Calculated properties

With r²SCAN+U, we obtain for SrLa2MnO6 (Cmcm) a calculated band gap of 1.5 eV.
With r²SCAN+rVV10, we obtain for Ru2P2Se (P21/c) a formation energy of -0.6 eV/atom.